gas-phase dissociative electron attachment e⁻ + As(NMe2)2 → As(NMe2)⁻ + NMe2 by ωB97M-V//ωB97X-D3(BJ) (remark: not checked against measurements) => thermochemical threshold at 0 K 1.49 eV
amorphous SiO₂ with 4.1 Si-CH₃ groups/nm², F atom (bonded to C of the surface) of reacted XeF2 (split into Xe (with no bond to the surface), CH3F (with CH3 from the slab, with no bond to the surface) and F (on Si)), adsorption density 0.69 nm⁻² by HSE06 ΔSCF on r²SCAN+rVV10 geometries (remark: not checked against measurements; one small patch, and a learned potential made the glass; other products may be lower) => F 1s binding energy minus that of F bonded to Xe in gaseous XeF₂ 0.08 eV
amorphous ternary oxide containing indium and zinc in a mole ratio of 1 to 5, O atom (bonded to 1 In and 3 Zn; 3.43 Å from the defect) at interstitial H (charge -1; as a hydroxyl; nearest metals Zn at 2.4 Å, Zn at 2.5 Å, Zn at 2.5 Å, Zn at 2.6 Å and Zn at 2.7 Å) by HSE06 on r²SCAN geometries (remark: such values missed their lab check; a learned potential made the glass; metals trap two of the electrons, and in HSE06 such forms are almost never as stable as charge +1; includes a lasting rearrangement of the glass; the sign means little, as η is near 1) => ¹⁷O quadrupole coupling constant (C_Q) -3.27 MHz
5-layer stack of BN in Ab Bc Ca Ac Ba stacking, bottom-up stacking notation, uppercase anions by rev-vdW-DF2 (remark: not checked against measurements) => lattice parameter fixed to that of the isolated monolayer 2.509 Å, interlayer E_bind (per interface) 21.24 meV Å⁻², electrostatic potential offset between vacuum plateaus (top minus bottom) 141.5 mV, 2D polarization Pz (+z upward, normal to the layers) 1.253 pC/m
(Mg, Hf)-codoped w-GaN with Mg on 16.7% and Hf on 16.7% of cation sites, zero stress, one Ga₃₂Mg₈Hf₈N₄₈ special quasirandom structure (SQS), single-domain by r²SCAN+rVV10 (remark: not checked against measurements) => stiffness coefficient C11 288 GPa, stiffness coefficient C12 133 GPa, stiffness coefficient C13 113 GPa, stiffness coefficient C33 253 GPa, stiffness coefficient C44 79 GPa
an O vacancy in amorphous In-Ga-Zn oxide (In:Ga:Zn = 2:1:2), mean over 5 sites with 2 In + 1 Ga + 1 Zn around the O site, Fermi level at the conduction band minimum, against ½O2 by HSE (remark: a learned potential made the glass; not checked against measurements) => formation energy at charge +2 3.10 eV
an isolated pair of neutral V and Hg atoms, lowest electronic state found, relative to the separate atoms by scalar-relativistic PBE0 (remark: not checked against measurements) => two-body interaction energy at 1.3 Å separation 49.28 eV, two-body interaction energy at 1.4 Å separation 33.34 eV, two-body interaction energy at 1.5 Å separation 22.59 eV, two-body interaction energy at 1.6 Å separation 15.30 eV, two-body interaction energy at 1.8 Å separation 6.927 eV, two-body interaction energy at 2 Å separation 2.962 eV
aluminium (Al) in Fm-3m, sheared along [11-2] on (111) with all other stress components relaxed to a constant 2 GPa hydrostatic tension, stress and strain in excess of their hydrostatic values by r²SCAN (remark: past the first instability in r2SCAN) => true shear stress τ at γ = 17.5% 3.75 GPa, true shear stress τ at γ = 19.2% 3.81 GPa, true shear stress τ at γ = 21% 3.74 GPa, true shear stress τ at γ = 24.5% 3.37 GPa
a parallel bilayer of MoSe2 midway between AbA BcB and AbA CaC stacking, at +2% biaxial strain, sites lettered from the bottom, anions in capitals by r²SCAN+rVV10 (remark: not checked against measurements) => ΔE relative to AbA BcB stacking 16.60 meV per unit cell, vertical distance between the nearest atomic planes of adjacent layers 3.337 Å
the gas-phase dissociative electron attachment e⁻ + ZrCp2Cl → ZrCp2 + Cl⁻ by r²SCAN-D4//ωB97X-D3(BJ) (remark: not checked against measurements) => thermochemical threshold at 0 K 1.64 eV
Si–N bond cleavage by HF together with H₃O⁺ in the silicon nitride cluster model Si(NH₂)₂(OH)-N(SiH₃)₂ in aqueous solution, 1 M pre-complexed etchant, +3 explicit H2O, associative route by r²SCAN-D4/SMD//B3LYP-D4 (remark: this method missed its lab check; the change with temperature is unreliable; probably overstates the barrier, as another protonated group would leave first; ωB97M-V's Si-N barriers are far below those from measured etch rates) => log10 of the Eyring rate constant per bond (s⁻¹) at 80 °C and 1 M preassociated etchant 7.9
β-trisilicon tetranitride in P6₃/m, osmium replacing silicon, spin state with total moment 1 μB for defect charge -1 and 0 μB for defect charge -2, metastable form of the defect at charge -2 by HSE (remark: one charge is never the lowest (negative U)) => (−/2−) charge transition level above the VBM 4.59 eV, (−/2−) charge transition level below the CBM 1.18 eV
a free-standing (010) film of 12 cation layers cut from monoclinic (P21/c) ZrO2, bare by r²SCAN+rVV10 (remark: not checked against measurements) => cation interlayer distance d_1,2, counted from the surface and averaged over the two sides of the slab 2.411 Å, cation interlayer distance d_2,3, counted from the surface and averaged over the two sides of the slab 2.659 Å, cation interlayer distance d_3,4, counted from the surface and averaged over the two sides of the slab 2.605 Å, cation interlayer distance d_4,5, counted from the surface and averaged over the two sides of the slab 2.622 Å, cation interlayer distance d_5,6, counted from the surface and averaged over the two sides of the slab 2.616 Å, cation interlayer distance d_6,7, counted from the surface and averaged over the two sides of the slab 2.617 Å
adsorbate-free TiN(100), ordered monolayer of the thiol C4H10S (R-SH → RS* + ½ H2, R = butyl), grafting density 3.2 molecules/nm², 2 per simulation cell by optB88-vdW on rev-vdW-DF2 geometries (remark: not checked against measurements) => SAM formation energy per molecule vs the unfunctionalized surface and gas-phase precursor (negative if exothermic) -1.66 eV
ZrCp(NMe2)3 adsorbed on bare Ru(0001), coverage 0.99 × 10¹⁴ cm⁻², molecular state by rev-vdW-DF2 (remark: the same calculation in r2SCAN+rVV10 missed its lab check) => E_ads (negative for stable adsorption) -3.09 eV
(011) surface of Pca2_1 HfO₂, polar axis c, with water at a chemical potential of -1.0 eV from a free molecule's energy at 0 K, lowest termination found, mean of both sides, with H⁺ taken off on the polarization's positive face and H⁺ added on its negative one by r²SCAN+rVV10 (remark: not checked against measurements) => water coverage 8.1 H2O per nm²
breakup of surface-bound SiF₂I into surface-bound SiFI and F fragments on (021)-oriented, Si-terminated C49 TiSi₂ (crystal axes chosen so that a < c < b) by harmonic transition-state theory on r²SCAN+rVV10//rev-vdW-DF2 (remark: the same calculation in rev-vdW-DF2 missed its lab check on barriers) => log10 of the reverse reaction rate per site in s⁻¹ at unit coverages and 300 °C 4.7
pair of neutral He and Cs atoms in vacuum, head-on impact, CM-frame energies, lowest electronic state obtained by scalar-relativistic CCSD(T) (remark: not checked against measurements) => distance of closest approach at 1 eV 2.110 Å, distance of closest approach at 3 eV 1.770 Å, distance of closest approach at 10 eV 1.386 Å, distance of closest approach at 30 eV 1.032 Å, distance of closest approach at 100 eV 0.721 Å, distance of closest approach at 300 eV 0.4888 Å
vacancy of N in free-standing monolayer ZrNCl (β) by HSE (remark: such sites, shapes and spins missed their lab check) => μ_spin, net, at charge +2 1 μ_B, μ_spin, net, at charge +1 0.0 μ_B
GaF3(01-12) with one added GaF3 unit, reaction Ga(hfac)* + F* + Hhfac(g) → Ga(hfac)2* + HF(g) at the added Ga atom (originally bonded to 6 F), 2.01 nm² cell by rev-vdW-DF2//r²SCAN+rVV10 (remark: not checked against measurements) => ligand uptake energy (negative = exothermic) -0.54 eV
amorphous 5:1:3 indium-gallium-zinc oxide, O atom (bonded to 2 In, 1 Ga and 1 Zn at 1.89 to 2.12 Å), quenched sample no. 3, free of defects by LAK on r²SCAN geometries (remark: such values missed their lab check; a learned potential made the glass; the sign means little, as η is near 1) => ¹⁷O quadrupole coupling constant (C_Q) -2.42 MHz
the reaction Ti(CH3)Cl3(g) + 4 Al(CH3)3(g) + 7/2 H2(g) → TiAl(s) + 3 Al(CH3)2Cl(g) + 7 CH4(g) by optB88-vdW//rev-vdW-DF2 (remark: this method missed its lab check, putting depositions too far uphill) => electronic energy of reaction -5.17 eV, Gibbs free energy of reaction at 200 °C and 1 bar partial pressure of each gas -4.89 eV, Gibbs free energy of reaction at 300 °C and 1 bar partial pressure of each gas -4.96 eV, Gibbs free energy of reaction at 400 °C and 1 bar partial pressure of each gas -5.01 eV
gas-phase reaction SiH3(NSi2H6) + HF → SiH2F(NSi2H6) + H2, NSi2H6: disilylamido by r²SCAN-D4//PBE0-D3(BJ) => ΔH(298 K) of reaction -142.2 kJ/mol
gaseous MoF5(NCO), name: pentafluoro(isocyanato)molybdenum by ωB97M-V//ωB97X-D3(BJ) (remark: a structure keeps a stray imaginary mode) => Mo 4d contribution to the orbital occupied by the extra electron at the optimized anion geometry 61 %, F 2p contribution to the orbital occupied by the extra electron at the optimized anion geometry 22 %, N 2p contribution to the orbital occupied by the extra electron at the optimized anion geometry 5 %, fraction of the relaxed anion's excess-electron orbital outside the occupied free-atom shells 6 %, RMS radius of the excess-electron orbital in the relaxed anion 1.6 Å
reaction Me-amd* + HI* → HMe-amd* + I* on Ni(111), HMe-amd: N,N'-dimethylacetamidine, Me-amd: N,N'-dimethylacetamidinate by rev-vdW-DF2 => breaking I-H bond distance at the TS 1.70 Å, N···H distance in the TS geometry (bond making) 2.36 Å, abs(ν_imag) at the TS, rigid slab 258 cm⁻¹, net adsorbate charge at the transition state from Bader analysis -0.35 e, ΔE_ZPE‡ for the forward reaction -0.01 eV
P42/nmc tetragonal ZrO₂ containing 6.25% silicon on the metal sites, in-plane lattice fixed to the polar phase's (001) plane at -1% biaxial strain, most stable orientation of this phase, one Zr₃₀Si₂O₆₄ special quasirandom structure by GGA-PBEsol (remark: not checked against measurements; the tetragonal cell is distorted, and is tetragonal only on average) => calculated bandgap energy (counting any defect levels) 4.15 eV
Se vacancy with added 2 H near the interface of amorphous HfO2 on monolayer WSe2, distance to interface 1 = 1.6 Å, in 1L-WSe₂ by HSE06+D3(BJ) (remark: one site in one model; this method missed its lab check) => a_iso (183W, atom with the most spin, q = +1) 2.3 MHz
P42/nmc-phase Hf₀.₅Zr₀.₅O₂ with 1.56% O-site vacancies left uncompensated, in-plane lattice fixed to the polar phase's (001) plane at -2% biaxial strain, most stable orientation of this phase, one Hf₁₆Zr₁₆O₆₃ special quasirandom structure by r²SCAN (remark: not checked against measurements) => smallest pseudocubic lattice constant 4.951 Å, intermediate edge length of the pseudocubic cell 5.158 Å, largest of the three pseudocubic cell lengths 5.226 Å
CH₂* ⟶ CH* + H* at the Ni-terminated (100) facet of δ-phase Ni₂Si (lattice constants b < a < c) by optB88-vdW//rev-vdW-DF2 (remark: the same calculation in rev-vdW-DF2 missed its lab check) => Ea from the adsorbed reactant 0.93 eV
the reaction CH3* → CH2* + H* on Pt(111) by r²SCAN+rVV10//rev-vdW-DF2 (remark: the same calculation in rev-vdW-DF2 missed its lab check) => Ea from the adsorbed reactant 0.63 eV
pair of neutral Xe and Ir atoms in vacuum, lowest state found, φ defined by V(r) = (Z_1Z_2e²/4πε_0r)φ(r) by scalar-relativistic r²SCAN (remark: not checked against measurements; lacks spin-orbit coupling, which matters here) => screening function χ at an internuclear separation of 1.2 Å 0.00278, screening function χ at an internuclear separation of 1.3 Å 0.00195, screening function χ at an internuclear separation of 1.4 Å 0.00136, screening function χ at an internuclear separation of 1.5 Å 0.000940, screening function χ at an internuclear separation of 1.6 Å 0.000645, screening function χ at an internuclear separation of 1.8 Å 0.000292
interstitial H in the Si₄O₅N₂/Si(001) interface region, 0.1 Å into Si, measured from interface 1, 1 N bonds (q = +1), 1 Si bonds (q = -1) by HSE (remark: one site in one model; one charge is only metastable; this method missed its lab check) => trap energy ET − EV for the +1/0 transition, referenced to the Si valence band 1.40 eV, (+1/0) charge transition level below the CBM of Si -0.27 eV, defect level (+1/0) above EV of a-Si₄O₅N₂ 3.89 eV, CTL (+1/0) depth below the a-Si₄O₅N₂ CBM 2.11 eV